Relaxed structures from a DFT study of Mg at the Σ27 (115)[1-10] symmetric tilt grain boundary in fcc Cu

They can include metastable forms and reference structures, such as a clean host or a free molecule. Learned potentials proposed many of the starting structures, and made any amorphous part.

A periodic cell (Cu215Mg), relaxed in r2SCAN with the first 30 atoms held:
216
Lattice="7.5851 0 0 0 13.1378 0 0 0 24.9664" pbc="T T T"
Cu 0 7.559 0.283
Cu 2.528 7.559 0.283
Cu 5.057 7.559 0.283
Cu 1.264 2.945 0.716
Cu 3.793 2.945 0.716
Cu 6.321 2.945 0.716
Cu 1.264 5.498 1.005
Cu 3.793 5.498 1.005
Cu 6.321 5.498 1.005
Cu 0 10.713 0.956
Cu 2.528 10.713 0.956
Cu 5.057 10.713 0.956
Cu 1.264 12.79 1.396
Cu 3.793 12.79 1.396
Cu 6.321 12.79 1.396
Cu 1.264 6.221 23.57
Cu 3.793 6.221 23.57
Cu 6.321 6.221 23.57
Cu 0 4.144 24.01
Cu 2.528 4.144 24.01
Cu 5.057 4.144 24.01
Cu 1.264 12.067 23.961
Cu 3.793 12.067 23.961
Cu 6.321 12.067 23.961
Cu 1.264 9.514 24.25
Cu 3.793 9.514 24.25
Cu 6.321 9.514 24.25
Cu 0 0.99 24.683
Cu 2.528 0.99 24.683
Cu 5.057 0.99 24.683
Cu 1.262 8.721 2.031
Cu 3.79 8.721 2.03
Cu 6.319 8.721 2.031
Cu 0.003 1.593 2.286
Cu 2.53 1.593 2.285
Cu 5.061 1.593 2.285
Cu 2.525 4.093 2.633
Cu 5.056 4.093 2.633
Cu 7.583 4.092 2.634
Cu 2.522 6.684 3.002
Cu 5.051 6.684 3.002
Cu 7.579 6.684 3.002
Cu 1.263 10.976 3.086
Cu 3.792 10.974 3.086
Cu 6.32 10.976 3.086
Cu 1.265 0.134 3.812
Cu 3.794 0.131 3.804
Cu 6.323 0.134 3.812
Cu 3.79 2.55 4.225
Cu 1.26 2.55 4.232
Cu 6.32 2.55 4.232
Cu 2.522 9.147 4.165
Cu 5.051 9.147 4.166
Cu 7.579 9.146 4.165
Cu 1.256 4.987 4.602
Cu 3.785 4.989 4.598
Cu 6.315 4.988 4.602
Cu 1.251 7.347 5.236
Cu 6.308 7.347 5.235
Cu 3.78 7.35 5.231
Cu 2.526 11.634 5.16
Cu 5.052 11.634 5.159
Cu 7.582 11.632 5.157
Cu 2.532 0.915 5.79
Cu 5.043 0.914 5.789
Cu 7.58 0.914 5.799
Cu 2.522 3.309 6.228
Cu 5.041 3.309 6.228
Cu 7.574 3.302 6.246
Cu 1.254 9.864 6.231
Cu 3.782 9.865 6.233
Cu 6.31 9.863 6.231
Cu 2.518 5.698 6.664
Cu 5.036 5.698 6.664
Cu 7.569 5.694 6.67
Cu 1.256 12.391 7.227
Cu 3.784 12.399 7.24
Cu 6.312 12.39 7.227
Cu 2.511 8.102 7.32
Cu 5.038 8.102 7.32
Cu 7.567 8.102 7.32
Cu 1.28 1.62 7.829
Cu 6.279 1.619 7.829
Cu 3.78 1.626 7.864
Cu 1.264 4.08 8.23
Cu 3.775 4.055 8.248
Cu 6.284 4.08 8.23
Cu 2.513 10.59 8.297
Cu 5.043 10.59 8.297
Cu 7.57 10.58 8.294
Cu 1.244 6.471 8.677
Cu 3.769 6.46 8.678
Cu 6.295 6.471 8.677
Cu 1.245 8.765 9.397
Cu 3.772 8.765 9.395
Cu 6.3 8.765 9.397
Cu 7.57 12.99 9.442
Cu 2.504 13.074 9.46
Cu 5.052 13.074 9.461
Cu 2.543 2.497 9.869
Cu 5.006 2.498 9.87
Mg 7.568 2.481 9.88
Cu 2.498 4.994 10.215
Cu 5.037 4.995 10.215
Cu 7.56 5.047 10.229
Cu 1.251 11.021 10.435
Cu 3.775 11.041 10.418
Cu 6.299 11.021 10.435
Cu 1.256 6.966 11.104
Cu 3.773 6.955 11.094
Cu 6.291 6.966 11.104
Cu 1.283 1.023 11.529
Cu 3.775 1.044 11.491
Cu 6.268 1.021 11.528
Cu 7.563 9.042 11.528
Cu 2.511 9.052 11.526
Cu 5.03 9.052 11.526
Cu 3.767 3.643 11.804
Cu 1.257 3.679 11.841
Cu 6.279 3.677 11.839
Cu 2.517 12.103 12.232
Cu 5.032 12.103 12.232
Cu 7.567 12.12 12.225
Cu 2.518 5.627 12.788
Cu 5.032 5.627 12.788
Cu 7.567 5.63 12.787
Cu 1.239 10.184 13.241
Cu 6.298 10.183 13.241
Cu 3.769 10.176 13.25
Cu 2.507 2.394 13.447
Cu 5.03 2.394 13.446
Cu 7.561 2.386 13.423
Cu 1.251 7.665 13.507
Cu 3.779 7.667 13.502
Cu 6.306 7.665 13.507
Cu 1.245 0.323 13.909
Cu 3.773 0.325 13.895
Cu 6.301 0.323 13.909
Cu 1.247 4.408 14.505
Cu 3.775 4.404 14.504
Cu 6.305 4.408 14.505
Cu 2.502 11.539 14.808
Cu 5.032 11.539 14.808
Cu 7.56 11.539 14.808
Cu 2.512 9.047 15.154
Cu 5.042 9.047 15.154
Cu 7.569 9.048 15.152
Cu 2.517 6.453 15.49
Cu 5.045 6.453 15.49
Cu 7.574 6.455 15.491
Cu 1.239 2.161 15.576
Cu 3.77 2.158 15.579
Cu 6.301 2.161 15.576
Cu 1.236 13.008 16.327
Cu 3.766 13.008 16.323
Cu 6.295 13.008 16.327
Cu 2.514 3.998 16.649
Cu 5.043 3.999 16.649
Cu 7.571 4 16.65
Cu 1.246 10.596 16.749
Cu 3.775 10.597 16.748
Cu 6.304 10.596 16.749
Cu 1.254 8.157 17.106
Cu 3.783 8.156 17.106
Cu 6.311 8.157 17.106
Cu 2.509 1.516 17.66
Cu 5.037 1.516 17.66
Cu 7.565 1.517 17.661
Cu 1.258 5.8 17.725
Cu 3.786 5.798 17.724
Cu 6.315 5.8 17.725
Cu 2.511 12.236 18.318
Cu 5.038 12.236 18.318
Cu 7.567 12.236 18.319
Cu 1.254 3.29 18.723
Cu 3.782 3.29 18.723
Cu 6.31 3.29 18.723
Cu 2.519 9.849 18.743
Cu 5.046 9.849 18.743
Cu 7.575 9.849 18.744
Cu 2.527 7.463 19.161
Cu 5.055 7.463 19.161
Cu 7.583 7.463 19.161
Cu 1.25 0.763 19.74
Cu 3.778 0.763 19.74
Cu 6.306 0.763 19.74
Cu 2.527 5.053 19.806
Cu 5.055 5.053 19.806
Cu 7.584 5.053 19.806
Cu 1.255 11.54 20.376
Cu 3.783 11.54 20.376
Cu 6.311 11.54 20.376
Cu 1.262 9.102 20.74
Cu 3.79 9.103 20.74
Cu 6.318 9.102 20.74
Cu 2.522 2.573 20.792
Cu 5.05 2.573 20.792
Cu 7.579 2.573 20.791
Cu 1.271 6.693 21.154
Cu 3.799 6.693 21.154
Cu 6.327 6.693 21.154
Cu 1.264 4.4 21.881
Cu 3.792 4.4 21.881
Cu 6.321 4.4 21.881
Cu 2.521 0.105 21.967
Cu 5.05 0.105 21.967
Cu 7.578 0.105 21.966
Cu 2.526 10.652 22.338
Cu 5.054 10.652 22.338
Cu 7.582 10.652 22.338
Cu 0.004 8.156 22.682
Cu 2.533 8.156 22.683
Cu 5.061 8.156 22.682
Cu 1.262 2.146 22.93
Cu 3.79 2.146 22.93
Cu 6.319 2.146 22.93

A periodic cell (Cu215Mg), relaxed in r2SCAN with the first 30 atoms held:
216
Lattice="7.5851 0 0 0 13.1378 0 0 0 24.9664" pbc="T T T"
Cu 0 7.559 0.283
Cu 2.528 7.559 0.283
Cu 5.057 7.559 0.283
Cu 1.264 2.945 0.716
Cu 3.793 2.945 0.716
Cu 6.321 2.945 0.716
Cu 1.264 5.498 1.005
Cu 3.793 5.498 1.005
Cu 6.321 5.498 1.005
Cu 0 10.713 0.956
Cu 2.528 10.713 0.956
Cu 5.057 10.713 0.956
Cu 1.264 12.79 1.396
Cu 3.793 12.79 1.396
Cu 6.321 12.79 1.396
Cu 1.264 6.221 23.57
Cu 3.793 6.221 23.57
Cu 6.321 6.221 23.57
Cu 0 4.144 24.01
Cu 2.528 4.144 24.01
Cu 5.057 4.144 24.01
Cu 1.264 12.067 23.961
Cu 3.793 12.067 23.961
Cu 6.321 12.067 23.961
Cu 1.264 9.514 24.25
Cu 3.793 9.514 24.25
Cu 6.321 9.514 24.25
Cu 0 0.99 24.683
Cu 2.528 0.99 24.683
Cu 5.057 0.99 24.683
Cu 1.262 8.74 2.002
Cu 3.789 8.74 2.001
Cu 6.319 8.74 2.001
Cu 0.003 1.606 2.284
Cu 2.531 1.606 2.283
Cu 5.06 1.606 2.284
Cu 2.527 4.114 2.632
Cu 5.056 4.113 2.631
Cu 7.584 4.114 2.632
Cu 2.523 6.703 2.98
Cu 5.051 6.703 2.979
Cu 7.58 6.703 2.98
Cu 1.264 10.997 3.089
Cu 3.792 10.997 3.089
Cu 6.321 10.997 3.089
Cu 1.266 0.165 3.805
Cu 3.794 0.166 3.805
Cu 6.324 0.166 3.805
Cu 2.522 9.146 4.112
Cu 5.051 9.146 4.107
Cu 7.581 9.146 4.112
Cu 1.263 2.598 4.218
Cu 3.791 2.6 4.218
Cu 6.32 2.6 4.219
Cu 1.258 5.031 4.602
Cu 3.787 5.033 4.6
Cu 6.313 5.033 4.6
Cu 5.054 11.683 5.149
Cu 1.252 7.372 5.215
Cu 3.782 7.374 5.213
Cu 6.307 7.374 5.213
Cu 2.526 11.681 5.151
Cu 7.582 11.681 5.151
Cu 2.524 1.007 5.761
Cu 5.052 1.012 5.759
Cu 7.581 1.007 5.761
Cu 1.255 9.874 6.143
Cu 3.785 9.871 6.135
Cu 6.309 9.871 6.135
Cu 2.519 3.401 6.226
Cu 5.048 3.405 6.224
Cu 7.577 3.401 6.226
Cu 2.52 5.759 6.691
Cu 5.042 5.766 6.703
Cu 7.563 5.759 6.691
Cu 1.256 12.514 7.164
Cu 3.789 12.517 7.162
Cu 6.309 12.517 7.162
Cu 2.515 8.149 7.28
Cu 5.04 8.148 7.291
Cu 7.564 8.149 7.28
Cu 1.252 1.775 7.793
Cu 3.779 1.78 7.791
Cu 6.309 1.78 7.791
Cu 2.526 10.687 8.137
Cu 5.043 10.666 8.139
Cu 7.56 10.687 8.137
Cu 1.246 4.163 8.283
Cu 3.777 4.167 8.279
Cu 6.301 4.167 8.279
Cu 1.242 6.565 8.694
Cu 3.764 6.572 8.737
Cu 6.305 6.572 8.737
Cu 2.517 0.124 9.259
Cu 5.042 0.132 9.257
Cu 7.568 0.125 9.259
Cu 1.245 8.944 9.269
Cu 3.769 8.898 9.31
Cu 6.306 8.899 9.309
Cu 2.51 2.551 9.843
Cu 5.038 2.558 9.84
Cu 7.566 2.551 9.843
Cu 1.246 11.365 10.187
Cu 3.788 11.357 10.19
Cu 6.291 11.357 10.19
Cu 2.514 5.099 10.254
Cu 5.032 5.112 10.263
Cu 7.55 5.099 10.254
Cu 3.825 7.192 11.181
Cu 6.256 7.193 11.181
Mg 1.248 7.261 11.25
Cu 5.035 9.419 11.321
Cu 2.531 9.517 11.289
Cu 7.538 9.513 11.289
Cu 1.247 0.916 11.394
Cu 3.776 0.914 11.393
Cu 6.303 0.913 11.393
Cu 1.239 3.596 11.736
Cu 3.772 3.582 11.738
Cu 6.291 3.583 11.738
Cu 2.507 11.911 12.247
Cu 5.039 11.9 12.245
Cu 7.571 11.91 12.247
Cu 2.532 5.524 12.722
Cu 7.544 5.523 12.721
Cu 5.038 5.554 12.711
Cu 1.239 9.834 13.305
Cu 3.768 9.911 13.315
Cu 6.296 9.911 13.316
Cu 2.502 2.332 13.363
Cu 5.032 2.321 13.363
Cu 7.561 2.331 13.363
Cu 3.757 7.44 13.678
Cu 6.319 7.441 13.677
Cu 3.772 0.245 13.82
Cu 6.302 0.245 13.819
Cu 1.244 0.253 13.821
Cu 1.245 7.338 13.854
Cu 1.246 4.38 14.482
Cu 3.784 4.356 14.479
Cu 6.295 4.356 14.479
Cu 2.493 11.426 14.748
Cu 7.567 11.426 14.748
Cu 5.03 11.432 14.759
Cu 2.519 8.933 15.245
Cu 5.038 8.923 15.229
Cu 7.559 8.932 15.246
Cu 1.239 2.104 15.5
Cu 3.767 2.096 15.501
Cu 6.296 2.095 15.502
Cu 5.043 6.337 15.621
Cu 2.54 6.312 15.68
Cu 7.545 6.311 15.681
Cu 1.236 12.942 16.249
Cu 3.762 12.939 16.25
Cu 6.295 12.939 16.25
Cu 2.514 3.914 16.641
Cu 5.041 3.919 16.639
Cu 7.567 3.913 16.642
Cu 1.247 10.54 16.739
Cu 3.776 10.54 16.738
Cu 6.303 10.54 16.738
Cu 1.253 8.079 17.176
Cu 3.786 8.085 17.182
Cu 6.305 8.085 17.182
Cu 2.507 1.462 17.593
Cu 5.036 1.463 17.591
Cu 7.564 1.462 17.593
Cu 1.256 5.695 17.807
Cu 3.79 5.7 17.806
Cu 6.307 5.7 17.807
Cu 2.51 12.197 18.273
Cu 5.038 12.198 18.272
Cu 7.567 12.196 18.273
Cu 1.253 3.215 18.725
Cu 3.782 3.216 18.724
Cu 6.309 3.216 18.724
Cu 2.519 9.807 18.743
Cu 5.048 9.809 18.745
Cu 7.576 9.806 18.743
Cu 2.525 7.407 19.204
Cu 5.053 7.408 19.208
Cu 7.582 7.407 19.204
Cu 1.249 0.731 19.694
Cu 3.778 0.732 19.693
Cu 6.306 0.732 19.693
Cu 2.526 4.978 19.849
Cu 7.582 4.978 19.849
Cu 5.054 4.978 19.852
Cu 1.255 11.514 20.348
Cu 3.783 11.515 20.348
Cu 6.312 11.515 20.348
Cu 1.263 9.077 20.744
Cu 3.791 9.078 20.745
Cu 6.32 9.078 20.745
Cu 2.521 2.521 20.8
Cu 5.049 2.521 20.8
Cu 7.577 2.521 20.8
Cu 1.269 6.655 21.175
Cu 3.797 6.655 21.176
Cu 6.327 6.654 21.176
Cu 2.521 0.084 21.942
Cu 5.049 0.085 21.941
Cu 7.578 0.085 21.941
Cu 1.263 4.36 21.901
Cu 3.791 4.36 21.902
Cu 6.32 4.36 21.901
Cu 2.526 10.649 22.329
Cu 5.054 10.649 22.329
Cu 7.583 10.649 22.329
Cu 0.004 8.151 22.684
Cu 2.532 8.151 22.684
Cu 5.061 8.151 22.684
Cu 1.261 2.12 22.934
Cu 3.79 2.12 22.934
Cu 6.318 2.119 22.934

A periodic cell (Cu215Mg), relaxed in r2SCAN with the first 30 atoms held:
216
Lattice="7.5851 0 0 0 13.1378 0 0 0 24.9664" pbc="T T T"
Cu 0 7.559 0.283
Cu 2.528 7.559 0.283
Cu 5.057 7.559 0.283
Cu 1.264 2.945 0.716
Cu 3.793 2.945 0.716
Cu 6.321 2.945 0.716
Cu 1.264 5.498 1.005
Cu 3.793 5.498 1.005
Cu 6.321 5.498 1.005
Cu 0 10.713 0.956
Cu 2.528 10.713 0.956
Cu 5.057 10.713 0.956
Cu 1.264 12.79 1.396
Cu 3.793 12.79 1.396
Cu 6.321 12.79 1.396
Cu 1.264 6.221 23.57
Cu 3.793 6.221 23.57
Cu 6.321 6.221 23.57
Cu 0 4.144 24.01
Cu 2.528 4.144 24.01
Cu 5.057 4.144 24.01
Cu 1.264 12.067 23.961
Cu 3.793 12.067 23.961
Cu 6.321 12.067 23.961
Cu 1.264 9.514 24.25
Cu 3.793 9.514 24.25
Cu 6.321 9.514 24.25
Cu 0 0.99 24.683
Cu 2.528 0.99 24.683
Cu 5.057 0.99 24.683
Cu 1.262 8.725 2.027
Cu 3.79 8.725 2.027
Cu 6.319 8.724 2.027
Cu 0.003 1.594 2.285
Cu 2.53 1.593 2.283
Cu 5.061 1.593 2.284
Cu 2.525 4.094 2.631
Cu 5.056 4.094 2.631
Cu 7.583 4.094 2.633
Cu 2.522 6.686 2.998
Cu 5.052 6.686 2.997
Cu 7.579 6.686 3
Cu 1.263 10.98 3.088
Cu 3.791 10.98 3.089
Cu 6.32 10.98 3.088
Cu 1.265 0.141 3.813
Cu 3.794 0.141 3.813
Cu 6.322 0.141 3.813
Cu 1.261 2.554 4.229
Cu 3.789 2.553 4.22
Cu 6.318 2.554 4.229
Cu 2.521 9.146 4.159
Cu 5.052 9.145 4.159
Cu 7.579 9.144 4.157
Cu 1.254 4.991 4.602
Cu 3.785 4.991 4.592
Cu 6.315 4.991 4.602
Cu 1.249 7.347 5.234
Cu 3.78 7.348 5.224
Cu 6.31 7.347 5.234
Cu 2.523 11.648 5.16
Cu 5.054 11.648 5.16
Cu 7.582 11.644 5.158
Cu 2.524 0.93 5.805
Cu 5.05 0.929 5.805
Cu 7.58 0.927 5.803
Cu 2.526 3.314 6.222
Cu 5.037 3.314 6.221
Cu 7.574 3.311 6.233
Cu 1.252 9.868 6.215
Cu 3.782 9.878 6.21
Cu 6.312 9.869 6.215
Cu 2.517 5.698 6.662
Cu 5.034 5.698 6.661
Cu 7.568 5.692 6.688
Cu 1.256 12.409 7.227
Cu 3.784 12.415 7.233
Cu 6.312 12.409 7.227
Cu 2.519 8.12 7.3
Cu 5.03 8.12 7.299
Cu 7.567 8.11 7.313
Cu 1.252 1.633 7.865
Cu 3.779 1.646 7.873
Cu 6.305 1.632 7.864
Cu 1.269 4.055 8.224
Cu 6.276 4.054 8.224
Cu 3.773 4.07 8.251
Cu 2.513 10.598 8.27
Cu 5.043 10.599 8.27
Cu 7.57 10.596 8.271
Cu 1.276 6.495 8.66
Cu 3.77 6.481 8.674
Cu 6.263 6.494 8.66
Cu 1.244 8.787 9.383
Cu 3.772 8.786 9.379
Cu 6.3 8.786 9.382
Cu 2.513 13.089 9.438
Cu 5.043 13.088 9.438
Cu 7.57 13.056 9.429
Cu 7.565 2.445 9.858
Cu 2.502 2.518 9.865
Cu 5.045 2.517 9.865
Cu 2.53 5.016 10.231
Cu 5.004 5.015 10.231
Mg 7.561 4.998 10.235
Cu 1.247 11.067 10.394
Cu 3.775 11.077 10.385
Cu 6.302 11.066 10.394
Cu 1.271 7.023 11.115
Cu 3.773 7.003 11.098
Cu 6.275 7.023 11.115
Cu 1.25 1.024 11.475
Cu 3.775 1.042 11.472
Cu 6.3 1.024 11.475
Cu 2.513 9.118 11.503
Cu 5.027 9.118 11.502
Cu 7.562 9.098 11.507
Cu 1.261 3.582 11.83
Cu 3.766 3.612 11.805
Cu 6.271 3.581 11.829
Cu 2.511 12.1 12.219
Cu 5.036 12.1 12.219
Cu 7.566 12.098 12.221
Cu 2.505 5.601 12.753
Cu 5.045 5.601 12.753
Cu 7.567 5.62 12.802
Cu 1.24 10.174 13.256
Cu 3.768 10.172 13.263
Cu 6.296 10.174 13.256
Cu 2.514 2.373 13.467
Cu 5.021 2.373 13.467
Cu 7.56 2.379 13.458
Cu 3.779 7.649 13.5
Cu 1.252 7.658 13.512
Cu 6.306 7.658 13.511
Cu 1.244 0.315 13.889
Cu 3.772 0.31 13.888
Cu 6.3 0.315 13.889
Cu 1.251 4.396 14.501
Cu 3.776 4.406 14.493
Cu 6.3 4.396 14.501
Cu 2.501 11.536 14.81
Cu 5.031 11.536 14.811
Cu 7.558 11.537 14.809
Cu 2.514 9.037 15.156
Cu 5.04 9.037 15.156
Cu 7.569 9.04 15.158
Cu 2.518 6.445 15.488
Cu 5.046 6.445 15.488
Cu 7.574 6.445 15.496
Cu 1.241 2.151 15.585
Cu 3.769 2.154 15.591
Cu 6.298 2.151 15.585
Cu 1.236 13.003 16.323
Cu 3.765 13.004 16.322
Cu 6.294 13.003 16.323
Cu 2.513 3.998 16.645
Cu 5.041 3.998 16.645
Cu 7.57 3.997 16.645
Cu 1.246 10.591 16.748
Cu 3.774 10.59 16.748
Cu 6.303 10.591 16.748
Cu 1.255 8.151 17.108
Cu 3.783 8.15 17.108
Cu 6.311 8.151 17.108
Cu 2.507 1.509 17.665
Cu 5.037 1.509 17.665
Cu 7.565 1.509 17.664
Cu 1.258 5.794 17.727
Cu 3.786 5.794 17.726
Cu 6.314 5.794 17.727
Cu 2.51 12.232 18.317
Cu 5.038 12.232 18.317
Cu 7.566 12.232 18.317
Cu 1.253 3.288 18.718
Cu 3.781 3.288 18.718
Cu 6.31 3.288 18.719
Cu 2.518 9.845 18.744
Cu 5.046 9.845 18.744
Cu 7.575 9.845 18.743
Cu 2.526 7.458 19.163
Cu 5.054 7.458 19.163
Cu 7.583 7.458 19.162
Cu 1.249 0.758 19.742
Cu 3.778 0.758 19.743
Cu 6.306 0.758 19.742
Cu 2.527 5.048 19.808
Cu 5.054 5.048 19.808
Cu 7.583 5.049 19.807
Cu 1.254 11.536 20.375
Cu 3.782 11.536 20.375
Cu 6.311 11.536 20.375
Cu 1.262 9.1 20.741
Cu 3.79 9.1 20.741
Cu 6.319 9.1 20.74
Cu 2.522 2.571 20.789
Cu 5.05 2.571 20.789
Cu 7.578 2.571 20.789
Cu 1.27 6.691 21.155
Cu 3.798 6.69 21.156
Cu 6.327 6.691 21.155
Cu 1.264 4.398 21.882
Cu 3.792 4.397 21.882
Cu 6.32 4.398 21.882
Cu 2.521 0.103 21.968
Cu 5.05 0.103 21.967
Cu 7.578 0.103 21.967
Cu 2.525 10.651 22.338
Cu 5.053 10.651 22.338
Cu 7.582 10.651 22.338
Cu 0.004 8.155 22.683
Cu 2.532 8.155 22.683
Cu 5.061 8.155 22.682
Cu 1.262 2.144 22.929
Cu 3.79 2.144 22.929
Cu 6.318 2.144 22.929

A slab (Cu215Mg), relaxed in r2SCAN with the first 30 atoms held:
216
Lattice="7.5851 0 0 0 13.1378 0 0 0 37.52" pbc="T T F"
Cu 1.266 6.223 17.369
Cu 3.794 6.223 17.369
Cu 6.323 6.223 17.369
Cu 1.266 12.188 17.697
Cu 3.794 12.188 17.697
Cu 6.323 12.188 17.697
Cu 0.002 4.132 17.846
Cu 2.53 4.132 17.846
Cu 5.058 4.132 17.846
Cu 1.266 9.626 17.923
Cu 3.794 9.626 17.923
Cu 6.323 9.626 17.923
Cu 0.002 1.092 18.563
Cu 2.53 1.092 18.563
Cu 5.058 1.092 18.563
Cu 0.002 7.661 18.952
Cu 2.53 7.661 18.952
Cu 5.058 7.661 18.952
Cu 1.266 3.057 19.593
Cu 3.794 3.057 19.593
Cu 6.323 3.057 19.593
Cu 0.002 10.701 19.669
Cu 2.53 10.701 19.669
Cu 5.058 10.701 19.669
Cu 1.266 5.619 19.819
Cu 3.794 5.619 19.819
Cu 6.323 5.619 19.819
Cu 1.266 12.792 20.146
Cu 3.794 12.792 20.146
Cu 6.323 12.792 20.146
Cu 2.511 5.338 6.497
Cu 5.039 5.338 6.497
Cu 7.567 5.338 6.497
Cu 1.25 9.746 7.048
Cu 3.779 9.746 7.048
Cu 6.307 9.746 7.048
Cu 2.513 2.809 7.163
Cu 5.042 2.809 7.163
Cu 7.57 2.809 7.163
Cu 1.254 0.561 7.468
Cu 3.783 0.561 7.468
Cu 6.311 0.561 7.467
Cu 1.248 7.221 7.539
Cu 3.777 7.221 7.539
Cu 6.305 7.221 7.539
Cu 2.514 11.553 8.203
Cu 5.042 11.553 8.203
Cu 7.57 11.553 8.203
Cu 1.247 4.646 8.42
Cu 3.776 4.646 8.42
Cu 6.304 4.646 8.42
Cu 2.515 8.924 8.936
Cu 5.044 8.924 8.936
Cu 7.572 8.924 8.935
Cu 1.247 2.264 9.217
Cu 3.775 2.264 9.217
Cu 6.304 2.264 9.216
Cu 2.514 6.476 9.625
Cu 5.042 6.476 9.626
Cu 7.571 6.476 9.625
Cu 1.249 13.015 9.819
Cu 3.778 13.015 9.819
Cu 6.306 13.015 9.819
Cu 1.255 10.635 10.335
Cu 3.784 10.635 10.335
Cu 6.312 10.635 10.335
Cu 2.514 4.003 10.492
Cu 5.043 4.003 10.492
Cu 7.571 4.003 10.492
Cu 1.254 8.226 10.975
Cu 3.783 8.226 10.975
Cu 6.311 8.226 10.975
Cu 2.516 1.519 11.255
Cu 5.044 1.519 11.255
Cu 7.573 1.519 11.255
Cu 1.256 5.777 11.681
Cu 3.785 5.777 11.681
Cu 6.313 5.777 11.681
Cu 2.52 12.276 11.889
Cu 5.049 12.276 11.888
Cu 7.577 12.276 11.889
Cu 2.525 9.916 12.443
Cu 5.054 9.916 12.443
Cu 7.582 9.916 12.443
Cu 1.258 3.223 12.523
Cu 3.786 3.223 12.523
Cu 6.314 3.223 12.523
Cu 2.526 7.497 12.997
Cu 5.054 7.497 12.997
Cu 7.583 7.497 12.997
Cu 1.256 0.79 13.369
Cu 3.784 0.79 13.369
Cu 6.313 0.79 13.369
Cu 2.527 4.986 13.67
Cu 5.056 4.986 13.67
Cu 7.584 4.986 13.671
Cu 1.262 11.584 14.012
Cu 3.791 11.584 14.012
Cu 6.319 11.584 14.012
Cu 1.266 9.149 14.482
Cu 3.795 9.149 14.482
Cu 6.323 9.149 14.482
Cu 2.525 2.527 14.6
Cu 5.054 2.527 14.6
Cu 7.582 2.527 14.6
Cu 1.268 6.679 14.954
Cu 3.796 6.679 14.954
Cu 6.324 6.679 14.954
Cu 2.524 0.13 15.627
Cu 5.052 0.13 15.628
Cu 7.58 0.131 15.627
Cu 1.264 4.364 15.724
Cu 3.793 4.364 15.723
Cu 6.321 4.364 15.724
Cu 0.001 10.746 16.03
Cu 2.529 10.746 16.03
Cu 5.057 10.746 16.03
Cu 0.006 8.187 16.425
Cu 2.534 8.187 16.425
Cu 5.062 8.187 16.425
Cu 1.263 2.101 16.737
Cu 3.791 2.101 16.737
Cu 6.319 2.101 16.737
Cu 1.263 8.669 20.779
Cu 3.791 8.669 20.779
Cu 6.319 8.669 20.779
Cu 0.006 1.617 21.089
Cu 2.534 1.617 21.089
Cu 5.063 1.617 21.09
Cu 0.001 4.178 21.485
Cu 2.529 4.178 21.485
Cu 5.058 4.177 21.484
Cu 1.265 10.931 21.791
Cu 3.794 10.932 21.791
Cu 6.321 10.931 21.791
Cu 2.523 6.701 21.892
Cu 5.052 6.701 21.892
Cu 7.581 6.701 21.892
Cu 1.268 0.108 22.561
Cu 3.797 0.107 22.561
Cu 6.324 0.107 22.561
Cu 2.526 9.096 22.918
Cu 5.054 9.096 22.919
Cu 7.583 9.096 22.918
Cu 1.267 2.58 23.029
Cu 3.795 2.579 23.03
Cu 6.324 2.579 23.03
Cu 1.262 5.019 23.504
Cu 3.791 5.018 23.5
Cu 6.319 5.018 23.5
Cu 5.057 11.55 23.845
Cu -0.001 11.552 23.843
Cu 2.528 11.552 23.843
Cu 1.257 7.362 24.157
Cu 3.783 7.362 24.155
Cu 6.315 7.362 24.155
Cu 2.526 0.926 24.516
Cu 5.055 0.925 24.516
Cu 7.584 0.926 24.516
Cu 1.259 9.792 24.998
Cu 3.784 9.79 25.001
Cu 6.318 9.79 25.001
Cu 2.525 3.349 25.065
Cu 5.054 3.347 25.063
Cu 7.583 3.349 25.065
Cu 2.52 5.71 25.628
Cu 5.049 5.71 25.622
Cu 7.578 5.711 25.629
Cu 1.257 12.341 25.833
Cu 3.784 12.342 25.833
Cu 6.316 12.343 25.832
Cu 2.51 8.089 26.282
Cu 5.045 8.088 26.27
Cu 7.58 8.089 26.283
Cu 1.255 1.657 26.534
Cu 3.783 1.659 26.534
Cu 6.313 1.658 26.533
Cu 2.512 10.571 27.034
Cu 5.044 10.574 27.026
Cu 7.575 10.57 27.034
Cu 1.255 4.066 27.17
Cu 3.787 4.064 27.164
Cu 6.309 4.064 27.164
Cu 1.249 6.444 27.727
Cu 3.774 6.445 27.697
Cu 6.309 6.445 27.697
Cu 2.513 13.05 27.884
Cu 7.573 13.05 27.884
Cu 5.043 13.055 27.878
Cu 1.248 8.821 28.346
Cu 3.773 8.841 28.308
Cu 6.31 8.842 28.308
Cu 2.516 2.354 28.573
Cu 5.044 2.362 28.575
Cu 7.572 2.355 28.573
Cu 1.248 11.228 29.101
Cu 3.779 11.237 29.093
Cu 6.302 11.236 29.094
Cu 2.541 4.929 29.276
Cu 7.544 4.931 29.278
Cu 5.043 4.967 29.313
Cu 1.248 0.667 29.974
Cu 3.779 0.654 29.97
Cu 6.303 0.653 29.97
Cu 3.835 7.136 30.034
Cu 6.262 7.136 30.034
Cu 2.534 9.432 30.372
Cu 5.042 9.396 30.362
Cu 7.55 9.43 30.373
Cu 1.251 3.189 30.468
Cu 3.781 3.154 30.48
Cu 6.306 3.154 30.481
Mg 1.256 6.991 30.456
Cu 2.51 11.932 31.026
Cu 5.039 11.912 31.026
Cu 7.569 11.931 31.026
